Relaxed structures from a DFT study of Al on Ga's site next to a vacancy of Zn in InGaZnO4 (P2/m)

They can include metastable forms and reference structures, such as a clean host or a free molecule. Learned potentials proposed many of the starting structures, and made any amorphous part.

A periodic cell (AlGa23In24O96Zn23, charge -2), relaxed in HSE06:
167
Lattice="-6.6269 -7.6318 8.5523 -6.6422 7.5823 -8.6074 -3.3892 -9.5682 -8.6349" pbc="T T T"
O -9.792 -1.794 -14.986
Ga -8.359 -2.894 -14.74
O -9.989 -0.042 -12.866
O -13.359 -5.812 -12.829
O -6.71 -5.783 -12.786
O -8.324 -2.937 -12.794
O -9.989 -5.778 -12.692
O -8.309 2.816 -12.664
O -11.647 -2.92 -12.642
In -11.679 -4.803 -11.752
In -10.024 -1.973 -11.779
In -8.361 -4.823 -11.669
In -6.693 -1.964 -11.666
In -8.345 0.885 -11.705
O -11.708 -6.727 -10.708
O -6.706 -3.879 -10.657
O -8.386 -1.032 -10.7
O -8.373 -6.72 -10.554
O -9.983 -3.878 -10.553
Zn -11.677 -6.728 -8.725
Zn -5.039 -6.71 -8.683
Zn -6.685 -3.858 -8.674
Zn -8.347 -1.004 -8.716
Ga -13.36 -9.618 -8.638
Ga -8.36 -6.735 -8.605
Ga -10.016 -3.872 -8.637
Ga -5.026 -1.002 -8.593
Ga -6.678 1.854 -8.597
Ga -6.725 -9.607 -8.499
Zn -3.438 -9.584 -8.491
Ga -8.343 4.708 -8.478
O -13.396 -7.723 -8.433
O -6.744 -7.673 -8.444
O -8.404 -4.844 -8.398
O -10.06 -1.99 -8.399
O -6.687 3.719 -8.445
O -9.973 -7.651 -8.323
O -11.616 -4.792 -8.307
O -4.978 -4.771 -8.274
O -6.634 -1.914 -8.299
O -8.279 0.925 -8.302
O -13.35 -9.634 -6.504
O -6.854 -9.548 -6.547
O -15.057 -6.762 -6.461
O -8.382 -6.748 -6.461
O -8.355 4.562 -6.525
O -9.972 -9.556 -6.37
O -11.6 -6.694 -6.359
O -10.037 -3.884 -6.444
O -3.4 -3.843 -6.427
O -11.699 -1.039 -6.436
O -5.041 -1.017 -6.432
O -6.693 1.839 -6.442
O -4.894 -6.683 -6.303
O -13.247 -3.828 -6.347
O -6.603 -3.814 -6.331
O -8.259 -0.958 -6.33
O -9.929 1.872 -6.34
O -4.916 4.778 -6.306
Ga -8.335 -10.526 -6.164
Ga -9.981 -7.675 -6.17
Al -3.327 -7.637 -6.15
Ga -11.637 -4.81 -6.162
Zn -11.667 -10.548 -6.091
Zn -13.34 -7.691 -6.118
Zn -6.628 -7.704 -6.082
Zn -8.328 -4.815 -6.083
Ga -4.985 -4.803 -6.133
Zn -9.985 -1.943 -6.07
Ga -6.648 -1.93 -6.128
Ga -8.301 0.933 -6.143
Zn -3.337 -1.92 -5.981
Zn -4.998 0.928 -6.033
Zn -6.662 3.819 -6.04
O -8.371 -10.538 -4.22
O -9.996 -7.678 -4.221
O -11.651 -4.82 -4.217
O -5.004 -4.785 -4.194
O -13.309 -1.95 -4.17
O -6.66 -1.93 -4.191
O -8.31 0.926 -4.197
O -9.997 -13.394 -4.101
O -11.639 -10.532 -4.102
O -13.284 -7.686 -4.126
O -6.656 -7.63 -4.098
O -8.306 -4.793 -4.093
O -9.96 -1.925 -4.078
O -11.605 0.916 -4.067
O -4.974 0.945 -4.052
O -3.301 -1.897 -4.007
In -6.654 -9.583 -3.151
In -11.669 -12.449 -3.115
In -8.354 -12.436 -3.103
In -9.991 -9.583 -3.096
In -11.648 -6.728 -3.116
In -8.322 -6.719 -3.095
In -5 -6.705 -3.11
In -13.305 -3.871 -3.07
In -9.98 -3.857 -3.103
In -6.662 -3.847 -3.09
In -8.314 -0.982 -3.08
In -9.957 1.875 -3.074
In -6.646 1.89 -3.061
In -3.334 -3.83 -3.027
In -11.637 -0.993 -3.042
In -4.989 -0.966 -3.022
In -3.33 1.881 -3.013
In -1.681 -0.968 -2.865
O -11.696 -14.349 -2.115
O -6.735 -11.497 -2.088
O -8.335 -8.642 -2.11
O -10.001 -5.781 -2.103
O -3.37 -5.772 -2.079
O -11.635 -2.933 -2.097
O -5.042 -2.905 -2.081
O -6.687 -0.026 -2.07
O -8.353 -14.331 -1.971
O -10.008 -11.488 -1.974
O -11.649 -8.631 -1.988
O -5.002 -8.57 -1.966
O -13.297 -5.806 -1.998
O -6.661 -5.749 -1.969
O -8.315 -2.9 -1.968
O -9.944 -0.022 -1.955
O -1.679 -2.925 -1.906
O -3.374 0.015 -1.9
Zn -6.679 -11.457 -0.12
Zn -8.316 -8.619 -0.118
Zn -9.972 -5.769 -0.112
Zn -3.352 -5.74 -0.088
Zn -11.624 -2.914 -0.102
Zn -5.013 -2.894 -0.089
Zn -6.643 -0.028 -0.076
Ga -8.372 -14.336 -0.029
Ga -10.006 -11.48 -0.03
Ga -5.03 -8.605 -0.043
Ga -6.683 -5.766 -0.026
Ga -8.326 -2.907 -0.023
O -1.741 -1.007 0.029
O -10.041 -9.599 0.143
O -8.395 -12.45 0.18
O -11.689 -6.756 0.157
O -5.074 -6.73 0.199
O -6.729 -3.891 0.188
O -11.547 -0.992 0.248
O -8.357 -1.032 0.169
O -9.971 -15.216 0.29
O -6.616 -9.529 0.281
O -8.274 -6.687 0.269
O -9.913 -3.839 0.288
O -3.338 -3.822 0.252
O -4.976 -0.979 0.255
O -8.254 -8.57 2.246
O -6.709 -5.777 2.164
O -8.343 -2.917 2.158
O -9.895 -5.723 2.258
O -4.93 -2.847 2.276
Zn -8.323 -12.414 2.513
Ga -6.646 -9.535 2.501
Ga -8.293 -6.698 2.503
Ga -9.945 -3.834 2.457
Zn -6.634 -3.837 2.544
Ga -3.303 -3.807 2.469
Zn -4.994 -6.687 2.551
O -8.301 -6.712 4.435
In -6.633 -5.743 5.555
O -6.63 -7.624 6.588

A periodic cell (AlGa23In24O96Zn23, charge +1, net moment 1 μB), relaxed in HSE06:
167
Lattice="-6.6269 -7.6318 8.5523 -6.6422 7.5823 -8.6074 -3.3892 -9.5682 -8.6349" pbc="T T T"
O -9.915 -1.972 -14.869
Ga -8.392 -2.917 -14.557
O -13.377 -5.8 -12.826
O -6.729 -5.761 -12.786
O -11.652 -2.914 -12.76
O -9.993 -0.068 -12.837
O -9.961 -5.757 -12.696
O -8.316 -2.948 -12.708
O -8.304 2.826 -12.638
In -11.674 -4.814 -11.759
In -10.028 -1.959 -11.726
In -8.349 0.878 -11.711
In -8.364 -4.835 -11.581
In -6.683 -1.942 -11.571
O -11.693 -6.719 -10.725
O -8.393 -1.016 -10.66
O -10.037 -3.854 -10.557
O -6.703 -3.876 -10.629
O -8.365 -6.743 -10.548
Ga -13.288 -9.53 -8.711
Zn -5.025 -6.776 -8.674
Zn -11.665 -6.688 -8.738
Zn -8.349 -1.008 -8.678
Al -6.729 -9.608 -8.594
Ga -8.359 -6.755 -8.597
Ga -10.033 -3.879 -8.613
Zn -6.683 -3.871 -8.639
Ga -5.024 -0.996 -8.568
Ga -6.696 1.828 -8.585
O -6.769 -7.776 -8.484
O -13.38 -7.685 -8.498
O -8.42 -4.857 -8.442
O -10.085 -1.986 -8.378
O -6.761 3.71 -8.411
O -9.991 -7.641 -8.32
O -11.648 -4.772 -8.291
O -4.977 -4.796 -8.292
O -6.632 -1.915 -8.304
O -8.299 0.926 -8.257
O -13.502 -9.681 -6.662
O -6.778 -9.568 -6.507
O -14.982 -6.753 -6.466
O -8.387 -6.75 -6.486
O -10.034 -3.912 -6.456
O -9.984 -9.549 -6.386
O -3.397 -3.885 -6.436
O -5.055 -1.01 -6.436
O -6.691 1.84 -6.417
O -8.348 4.664 -6.404
O -4.922 4.836 -6.43
Ga -3.333 -7.672 -6.27
O -11.617 -6.692 -6.348
O -4.982 -6.687 -6.32
O -13.247 -3.797 -6.261
O -6.613 -3.82 -6.348
O -11.68 -1.039 -6.294
O -8.252 -0.967 -6.322
O -9.94 1.868 -6.263
Ga -8.35 -10.502 -6.187
Zn -5.014 -10.492 -6.249
Ga -10 -7.661 -6.179
Ga -4.998 -4.813 -6.156
Zn -11.716 -10.52 -6.12
Zn -13.325 -7.706 -6.108
Zn -6.679 -7.666 -6.081
Ga -11.647 -4.806 -6.141
Zn -8.326 -4.817 -6.068
Zn -9.961 -1.973 -6.099
Zn -3.359 -1.951 -6.064
Ga -6.646 -1.94 -6.127
Ga -8.303 0.919 -6.129
Zn -4.985 0.921 -6.015
Zn -6.649 3.78 -6.037
O -10.008 -13.272 -4.15
O -8.363 -10.507 -4.243
O -9.996 -7.669 -4.232
O -11.642 -4.812 -4.187
O -5.018 -4.798 -4.201
O -6.641 -1.954 -4.182
O -8.309 0.917 -4.184
O -11.687 -10.485 -4.133
O -13.284 -7.713 -4.119
O -6.666 -7.646 -4.099
O -8.287 -4.814 -4.082
O -9.875 -1.997 -4.093
O -3.39 -1.958 -4.069
O -13.297 -1.874 -4.049
O -4.938 0.929 -4.027
O -11.699 0.866 -3.944
In -6.676 -9.566 -3.151
In -11.499 -1.076 -3.157
In -11.69 -12.396 -3.119
In -8.345 -12.38 -3.099
In -10.006 -9.566 -3.123
In -11.649 -6.732 -3.111
In -8.323 -6.731 -3.096
In -5.001 -6.713 -3.142
In -9.945 -3.901 -3.069
In -6.651 -3.862 -3.07
In -3.369 -3.872 -3.052
In -8.261 -1.001 -3.085
In -1.804 -1.047 -3.067
In -9.952 1.886 -3.067
In -6.636 1.885 -3.073
In -13.293 -3.884 -3.045
In -5.007 -0.988 -3.015
In -3.322 1.88 -2.983
O -11.672 -14.345 -2.133
O -6.693 -11.454 -2.112
O -8.347 -8.642 -2.1
O -9.99 -5.809 -2.079
O -3.384 -5.783 -2.07
O -11.604 -2.937 -2.058
O -6.666 -0.026 -2.06
O -8.375 -14.305 -2.013
O -10.014 -11.455 -1.989
O -11.63 -8.618 -1.964
O -5.027 -8.604 -1.981
O -13.302 -5.806 -1.978
O -6.654 -5.771 -1.96
O -5.025 -2.916 -2.037
O -9.895 -0.035 -1.994
O -8.295 -2.913 -1.94
O -1.697 -2.874 -1.932
O -3.307 -0.042 -1.883
O -12.532 -0.525 -1.094
Zn -6.684 -11.431 -0.131
Zn -8.32 -8.622 -0.131
Ga -5.033 -8.606 -0.072
Zn -9.955 -5.8 -0.1
Zn -3.36 -5.759 -0.092
Zn -11.658 -3.053 -0.073
Zn -4.974 -2.862 -0.051
O -11.724 -0.859 -0.126
Zn -6.626 -0.013 -0.072
Ga -8.384 -14.314 -0.046
Ga -10.011 -11.493 -0.036
Ga -6.666 -5.767 -0.046
Ga -8.322 -2.911 -0.007
Ga -1.728 -2.851 0.028
O -8.374 -12.424 0.146
O -10.029 -9.599 0.193
O -11.687 -6.741 0.186
O -5.079 -6.749 0.241
O -6.711 -3.9 0.227
O -8.363 -1.016 0.171
O -1.908 -1.05 0.248
O -9.944 -15.187 0.297
O -6.612 -9.503 0.344
O -8.243 -6.695 0.344
O -9.916 -3.862 0.3
O -3.297 -3.849 0.334
O -4.915 -0.904 0.268
O -8.363 -2.887 2.131
O -4.914 -2.813 2.238
O -6.69 -5.757 2.282
O -9.867 -5.725 2.328
O -8.252 -8.571 2.365
Zn -8.314 -12.414 2.528
Ga -6.636 -9.517 2.499
Ga -8.265 -6.699 2.492
Ga -9.939 -3.83 2.468
Zn -6.635 -3.793 2.488
Ga -3.314 -3.817 2.463
Zn -4.997 -6.692 2.58
O -8.214 -6.754 4.546
In -6.63 -5.565 5.442

A periodic cell (AlGa23In24O96Zn23), relaxed in HSE06:
167
Lattice="-6.6269 -7.6318 8.5523 -6.6422 7.5823 -8.6074 -3.3892 -9.5682 -8.6349" pbc="T T T"
O -9.947 -1.951 -14.833
Ga -8.417 -2.898 -14.574
O -13.375 -5.806 -12.831
O -6.729 -5.768 -12.792
O -10.005 -0.058 -12.818
O -9.961 -5.763 -12.703
O -11.663 -2.917 -12.75
O -8.329 -2.944 -12.711
O -8.304 2.824 -12.644
In -11.674 -4.821 -11.762
In -10.035 -1.958 -11.722
In -8.348 0.876 -11.714
In -8.363 -4.837 -11.6
In -6.687 -1.953 -11.587
O -11.688 -6.721 -10.728
O -8.389 -1.02 -10.662
O -8.359 -6.744 -10.554
O -10.035 -3.862 -10.56
O -6.701 -3.885 -10.637
Zn -5.046 -6.77 -8.666
Zn -11.684 -6.717 -8.74
Zn -8.348 -1.004 -8.681
Al -6.742 -9.61 -8.589
Ga -8.368 -6.761 -8.604
Ga -10.034 -3.882 -8.619
Zn -6.687 -3.869 -8.647
Ga -5.022 -0.996 -8.574
Ga -6.68 1.851 -8.592
O -6.778 -7.777 -8.474
O -13.399 -7.703 -8.483
O -8.421 -4.863 -8.439
O -10.076 -1.992 -8.387
O -6.743 3.731 -8.402
O -9.993 -7.652 -8.33
O -11.645 -4.786 -8.297
O -4.985 -4.789 -8.285
O -6.63 -1.915 -8.302
O -8.284 0.933 -8.261
O -13.513 -9.682 -6.641
O -6.793 -9.567 -6.499
O -8.398 -6.754 -6.485
O -10.038 -3.908 -6.458
O -9.995 -9.557 -6.384
O -14.983 -6.754 -6.432
O -11.62 -6.709 -6.368
O -3.406 -3.877 -6.423
O -11.69 -1.036 -6.375
O -5.051 -1.01 -6.432
O -6.677 1.845 -6.429
O -8.35 4.665 -6.393
O -4.931 4.852 -6.409
Ga -3.347 -7.654 -6.256
O -5.005 -6.676 -6.293
O -13.246 -3.802 -6.281
O -6.62 -3.817 -6.346
O -8.254 -0.968 -6.326
O -9.935 1.865 -6.279
Ga -8.363 -10.508 -6.185
Zn -5.026 -10.491 -6.249
Ga -10.006 -7.672 -6.182
Ga -11.65 -4.82 -6.162
Zn -11.738 -10.523 -6.137
Zn -13.33 -7.721 -6.119
Zn -6.692 -7.667 -6.066
Zn -8.332 -4.819 -6.076
Ga -5.006 -4.806 -6.143
Zn -9.974 -1.966 -6.085
Ga -6.647 -1.938 -6.13
Ga -8.291 0.924 -6.143
Zn -6.637 3.788 -6.056
Zn -3.354 -1.945 -6.043
Zn -4.978 0.924 -6.021
O -8.368 -10.518 -4.239
O -9.996 -7.681 -4.235
O -11.642 -4.848 -4.222
O -5.018 -4.79 -4.187
O -6.634 -1.955 -4.186
O -8.281 0.926 -4.208
O -10.003 -13.327 -4.129
O -11.684 -10.501 -4.137
O -13.283 -7.721 -4.122
O -6.668 -7.652 -4.083
O -8.281 -4.819 -4.09
O -9.904 -1.977 -4.09
O -13.297 -1.895 -4.087
O -3.353 -1.941 -4.049
O -11.679 0.875 -3.975
O -4.928 0.926 -4.031
In -11.685 -12.418 -3.131
In -8.348 -12.397 -3.104
In -10.01 -9.578 -3.125
In -6.679 -9.573 -3.128
In -11.65 -6.741 -3.116
In -8.325 -6.736 -3.089
In -5.006 -6.711 -3.115
In -13.285 -3.896 -3.07
In -9.947 -3.908 -3.103
In -6.653 -3.86 -3.059
In -3.36 -3.865 -3.05
In -11.521 -1.074 -3.06
In -8.261 -0.999 -3.103
In -9.943 1.875 -3.083
In -6.63 1.882 -3.074
In -4.99 -0.987 -3.015
In -1.752 -1.043 -3.005
In -3.311 1.875 -2.994
O -11.674 -14.355 -2.122
O -6.698 -11.47 -2.11
O -8.357 -8.651 -2.098
O -9.989 -5.818 -2.092
O -3.376 -5.775 -2.065
O -11.596 -3.04 -2.099
O -6.652 -0.033 -2.067
O -8.355 -14.302 -1.996
O -10.017 -11.469 -1.989
O -11.634 -8.628 -1.968
O -5.028 -8.608 -1.964
O -13.303 -5.814 -1.984
O -6.659 -5.767 -1.952
O -8.3 -2.914 -1.951
O -5.018 -2.912 -2.036
O -9.82 -0.002 -2.016
O -1.686 -2.89 -1.925
O -3.301 -0.038 -1.874
O -12.531 -0.406 -1.342
O -11.729 -0.856 -0.206
Zn -6.687 -11.438 -0.127
Zn -8.328 -8.616 -0.121
Zn -9.967 -5.766 -0.114
Zn -3.357 -5.757 -0.086
Zn -11.672 -2.898 -0.122
Ga -10.002 0.001 -0.102
Zn -6.662 -0.028 -0.08
Ga -8.385 -14.324 -0.038
Ga -10.015 -11.498 -0.035
Ga -5.038 -8.608 -0.034
Ga -6.674 -5.762 -0.024
Ga -8.339 -2.904 -0.015
Zn -4.981 -2.862 -0.048
Ga -1.717 -2.854 0.032
O -8.379 -12.427 0.162
O -10.036 -9.606 0.188
O -11.681 -6.742 0.178
O -5.077 -6.74 0.221
O -6.723 -3.887 0.218
O -8.402 -1.017 0.179
O -9.965 -15.13 0.338
O -6.628 -9.514 0.323
O -8.264 -6.685 0.326
O -9.943 -3.835 0.309
O -3.297 -3.844 0.338
O -1.932 -1.06 0.26
O -4.932 -0.903 0.272
O -8.359 -2.895 2.146
O -6.691 -5.765 2.232
O -4.923 -2.821 2.244
O -8.254 -8.565 2.337
O -9.863 -5.721 2.335
Ga -9.952 -3.818 2.447
Zn -8.316 -12.413 2.521
Ga -6.64 -9.521 2.515
Ga -8.266 -6.697 2.498
Zn -6.642 -3.806 2.511
Ga -3.314 -3.82 2.459
Zn -4.996 -6.694 2.598
O -8.192 -6.764 4.555
In -6.601 -5.62 5.529

A periodic cell (AlGa23In24O96Zn23, charge -1, net moment 1 μB), relaxed in HSE06:
167
Lattice="-6.6269 -7.6318 8.5523 -6.6422 7.5823 -8.6074 -3.3892 -9.5682 -8.6349" pbc="T T T"
O -9.948 -1.946 -14.833
Ga -8.41 -2.893 -14.602
O -13.371 -5.811 -12.836
O -6.745 -5.759 -12.81
O -10.006 -0.052 -12.817
O -9.971 -5.762 -12.709
O -11.667 -2.917 -12.749
O -8.332 -2.938 -12.727
O -8.301 2.825 -12.658
In -11.681 -4.824 -11.765
In -10.034 -1.956 -11.73
In -8.346 0.884 -11.719
In -8.366 -4.833 -11.618
In -6.684 -1.959 -11.603
O -11.694 -6.725 -10.728
O -8.383 -1.019 -10.673
O -8.374 -6.735 -10.555
O -10.033 -3.863 -10.57
O -6.704 -3.885 -10.644
Zn -5.056 -6.765 -8.665
Zn -11.678 -6.722 -8.743
Zn -6.683 -3.869 -8.656
Zn -8.343 -1.007 -8.692
Al -6.757 -9.598 -8.585
Ga -8.37 -6.755 -8.607
Ga -10.027 -3.88 -8.629
Ga -5.019 -1.003 -8.578
Ga -6.688 1.85 -8.601
O -13.388 -7.707 -8.458
O -6.788 -7.767 -8.431
O -8.416 -4.859 -8.436
O -10.061 -1.998 -8.403
O -6.741 3.729 -8.389
O -9.988 -7.654 -8.327
O -11.629 -4.794 -8.307
O -4.984 -4.783 -8.269
O -6.629 -1.916 -8.298
O -8.288 0.927 -8.275
O -13.48 -9.679 -6.606
O -6.796 -9.566 -6.477
O -8.406 -6.742 -6.47
O -10.036 -3.899 -6.456
O -9.989 -9.551 -6.363
O -14.981 -6.757 -6.425
O -11.611 -6.707 -6.364
O -3.403 -3.856 -6.411
O -11.685 -1.036 -6.428
O -5.036 -1.017 -6.43
O -6.689 1.843 -6.439
O -8.352 4.67 -6.394
O -4.934 4.85 -6.401
O -5.007 -6.665 -6.277
O -13.239 -3.816 -6.319
O -6.621 -3.814 -6.339
O -8.253 -0.969 -6.324
O -9.933 1.867 -6.296
Ga -8.363 -10.515 -6.174
Zn -5.03 -10.487 -6.248
Ga -10.002 -7.671 -6.164
Ga -3.35 -7.647 -6.249
Ga -11.642 -4.821 -6.163
Zn -11.719 -10.535 -6.125
Zn -13.322 -7.718 -6.117
Zn -6.698 -7.66 -6.059
Zn -8.332 -4.811 -6.064
Ga -5.002 -4.794 -6.135
Zn -9.979 -1.959 -6.071
Ga -6.64 -1.935 -6.129
Ga -8.297 0.922 -6.146
Zn -6.64 3.787 -6.064
Zn -3.329 -1.928 -5.99
Zn -4.989 0.924 -6.036
O -8.372 -10.538 -4.227
O -9.993 -7.682 -4.219
O -11.637 -4.85 -4.226
O -5.007 -4.772 -4.182
O -6.624 -1.948 -4.187
O -8.284 0.926 -4.212
O -10.006 -13.412 -4.091
O -11.671 -10.521 -4.127
O -13.277 -7.717 -4.121
O -6.669 -7.649 -4.074
O -8.28 -4.813 -4.079
O -9.921 -1.961 -4.079
O -13.271 -1.929 -4.14
O -4.958 0.937 -4.053
O -3.281 -1.886 -4.005
O -11.646 0.871 -4.004
In -11.68 -12.446 -3.133
In -8.363 -12.437 -3.102
In -10.005 -9.588 -3.11
In -6.682 -9.578 -3.118
In -11.648 -6.736 -3.107
In -8.322 -6.73 -3.067
In -5.003 -6.699 -3.107
In -13.287 -3.882 -3.092
In -9.95 -3.896 -3.1
In -6.643 -3.851 -3.052
In -3.333 -3.827 -3.051
In -8.263 -0.994 -3.108
In -9.952 1.868 -3.087
In -6.639 1.882 -3.076
In -11.558 -1.056 -3.03
In -4.966 -0.973 -3.02
In -3.333 1.883 -3.023
In -1.657 -0.937 -2.901
O -11.728 -14.344 -2.103
O -6.707 -11.487 -2.113
O -8.355 -8.654 -2.091
O -9.993 -5.807 -2.085
O -3.366 -5.756 -2.074
O -11.604 -3.042 -2.099
O -6.65 -0.033 -2.07
O -8.349 -14.325 -1.981
O -10.017 -11.486 -1.987
O -11.639 -8.634 -1.974
O -5.019 -8.608 -1.971
O -13.306 -5.805 -1.991
O -8.294 -2.902 -1.958
O -5.008 -2.898 -2.039
O -9.809 0.001 -2.001
O -6.653 -5.758 -1.95
O -1.67 -2.893 -1.915
O -3.361 0.003 -1.848
O -12.496 -0.436 -1.238
Zn -6.682 -11.452 -0.128
Zn -8.324 -8.623 -0.1
Zn -9.977 -5.756 -0.098
Zn -3.355 -5.75 -0.095
Zn -11.663 -2.913 -0.124
O -11.635 -0.904 -0.113
Ga -9.962 -0.003 -0.088
Zn -6.647 -0.024 -0.087
Ga -8.382 -14.334 -0.038
Ga -10.014 -11.496 -0.034
Ga -5.029 -8.61 -0.031
Ga -6.668 -5.758 -0.006
Ga -8.321 -2.899 -0.021
Zn -4.982 -2.86 -0.049
Ga -1.715 -2.85 0.026
O -8.383 -12.433 0.171
O -10.041 -9.612 0.163
O -11.697 -6.752 0.162
O -5.063 -6.739 0.191
O -6.713 -3.875 0.196
O -8.37 -1.016 0.196
O -6.615 -9.529 0.288
O -8.27 -6.681 0.293
O -9.927 -3.811 0.292
O -3.299 -3.837 0.34
O -1.95 -1.055 0.26
O -4.936 -0.907 0.302
O -9.973 -15.115 0.35
O -6.689 -5.772 2.157
O -9.905 -5.701 2.239
O -8.344 -2.909 2.157
O -8.243 -8.569 2.262
O -4.933 -2.832 2.261
Ga -9.956 -3.811 2.434
Zn -8.315 -12.41 2.508
Ga -6.635 -9.528 2.504
Ga -8.293 -6.685 2.467
Ga -3.316 -3.82 2.456
Zn -5.001 -6.695 2.595
Zn -6.641 -3.835 2.557
O -8.317 -6.684 4.415
In -6.646 -5.749 5.617

A periodic cell (AlGa23In24O96Zn23), relaxed in HSE06:
167
Lattice="-6.6269 -7.6318 8.5523 -6.6422 7.5823 -8.6074 -3.3892 -9.5682 -8.6349" pbc="T T T"
O -9.915 -1.809 -14.873
O -8.375 -2.917 -12.87
O -10.007 -0.087 -12.919
O -13.377 -5.827 -12.812
O -6.69 -5.792 -12.784
O -11.63 -2.918 -12.791
O -10.004 -5.797 -12.689
O -8.31 2.841 -12.655
In -11.679 -4.837 -11.748
In -8.365 -4.826 -11.715
In -10.013 -1.972 -11.733
In -6.695 -1.954 -11.701
In -8.342 0.891 -11.734
O -11.715 -6.745 -10.697
O -6.743 -3.862 -10.694
O -8.382 -1.022 -10.718
O -8.362 -6.727 -10.565
O -10.019 -3.867 -10.603
Zn -5.008 -6.768 -8.67
Zn -11.684 -6.726 -8.708
Ga -10.024 -3.875 -8.655
Zn -6.693 -3.862 -8.699
Zn -8.341 -1.006 -8.725
Ga -13.376 -9.615 -8.621
Ga -6.708 -9.603 -8.618
Ga -8.37 -6.73 -8.62
Ga -5.036 -1.004 -8.597
Ga -6.692 1.846 -8.594
O -13.404 -7.723 -8.433
O -6.756 -7.71 -8.419
O -8.416 -4.843 -8.439
O -10.062 -1.993 -8.441
O -6.729 3.726 -8.39
O -9.975 -7.649 -8.326
O -11.622 -4.784 -8.329
O -4.993 -4.79 -8.3
O -6.642 -1.921 -8.309
O -8.293 0.92 -8.295
O -8.392 -6.728 -6.473
O -10.036 -3.882 -6.462
O -13.309 -9.587 -6.436
O -6.776 -9.567 -6.424
O -9.951 -9.537 -6.362
O -15.017 -6.735 -6.378
O -11.591 -6.671 -6.365
O -3.404 -3.866 -6.447
O -11.679 -1.04 -6.43
O -5.06 -1.019 -6.438
O -6.71 1.814 -6.429
O -8.354 4.64 -6.386
Ga -14.878 -10.586 -6.269
O -4.946 -6.645 -6.267
O -13.235 -3.817 -6.332
O -6.623 -3.809 -6.342
O -8.267 -0.969 -6.329
O -9.933 1.859 -6.298
O -4.916 4.714 -6.259
Ga -8.348 -10.519 -6.171
Zn -5.076 -10.54 -6.215
Ga -9.988 -7.655 -6.162
Al -3.34 -7.505 -6.211
Zn -11.641 -10.544 -6.09
Zn -13.312 -7.657 -6.093
Zn -6.675 -7.638 -6.094
Ga -11.629 -4.797 -6.149
Zn -8.337 -4.799 -6.068
Ga -5.013 -4.775 -6.143
Zn -9.975 -1.957 -6.071
Ga -6.659 -1.934 -6.131
Zn -3.351 -1.931 -6.059
Ga -8.311 0.905 -6.121
Zn -4.997 0.914 -6.033
Zn -6.641 3.75 -6.045
O -8.364 -10.537 -4.223
O -9.997 -7.667 -4.218
O -11.642 -4.809 -4.2
O -5.017 -4.773 -4.193
O -13.288 -1.932 -4.166
O -6.663 -1.943 -4.183
O -8.326 0.905 -4.17
O -10 -13.353 -4.114
O -11.634 -10.53 -4.101
O -13.269 -7.663 -4.105
O -6.669 -7.638 -4.104
O -8.302 -4.795 -4.08
O -9.932 -1.956 -4.074
O -3.349 -1.929 -4.069
O -11.656 0.878 -4.021
O -4.967 0.936 -4.046
In -6.676 -9.569 -3.16
In -11.677 -12.432 -3.097
In -8.353 -12.421 -3.092
In -9.998 -9.574 -3.096
In -11.644 -6.722 -3.085
In -8.328 -6.716 -3.09
In -5.011 -6.707 -3.144
In -13.297 -3.874 -3.071
In -9.969 -3.873 -3.071
In -6.662 -3.848 -3.063
In -3.357 -3.844 -3.055
In -11.576 -1.047 -3.065
In -8.303 -0.997 -3.054
In -5.007 -0.983 -3.053
In -1.73 -1.002 -3.051
In -9.968 1.857 -3.041
In -6.647 1.873 -3.043
In -3.328 1.885 -3.025
O -11.69 -14.36 -2.102
O -6.687 -11.466 -2.126
O -8.341 -8.639 -2.107
O -9.996 -5.787 -2.08
O -3.376 -5.791 -2.106
O -11.644 -2.93 -2.067
O -6.669 -0.041 -2.054
O -8.384 -14.339 -1.969
O -10 -11.484 -1.972
O -11.65 -8.633 -1.985
O -5.013 -8.609 -2.009
O -13.31 -5.782 -1.985
O -6.655 -5.76 -1.969
O -5.019 -2.9 -2.05
O -8.311 -2.904 -1.944
O -1.694 -2.873 -1.93
O -9.97 -0.05 -1.938
O -3.328 -0.025 -1.933
Zn -6.678 -11.458 -0.135
Zn -8.323 -8.621 -0.126
Ga -5.026 -8.612 -0.064
Zn -9.975 -5.768 -0.094
Zn -3.35 -5.758 -0.113
Zn -11.651 -2.873 -0.076
Zn -4.983 -2.884 -0.06
Zn -6.645 -0.023 -0.063
Ga -8.381 -14.358 -0.026
Ga -10.01 -11.499 -0.028
Ga -6.669 -5.763 -0.034
Ga -8.33 -2.903 0.002
Ga -1.697 -2.87 0.018
O -8.38 -12.459 0.163
O -10.043 -9.604 0.165
O -11.699 -6.752 0.162
O -5.065 -6.743 0.18
O -6.712 -3.887 0.198
O -8.355 -1.02 0.188
O -6.614 -9.525 0.282
O -8.26 -6.688 0.297
O -9.925 -3.838 0.302
O -3.287 -3.841 0.317
O -1.8 -1.048 0.302
O -4.941 -0.941 0.32
O -11.511 -1 0.417
O -9.954 -15.184 0.457
O -6.683 -5.774 2.179
O -8.34 -2.914 2.151
O -8.245 -8.579 2.276
O -9.886 -5.746 2.273
O -4.913 -2.84 2.265
Zn -8.308 -12.387 2.513
Ga -6.629 -9.531 2.469
Ga -8.273 -6.703 2.46
Ga -9.926 -3.862 2.452
Zn -6.63 -3.828 2.526
Ga -3.317 -3.839 2.476
Zn -4.994 -6.702 2.563
O -8.27 -6.713 4.432
In -6.644 -5.668 5.516
O -6.668 -7.652 6.523
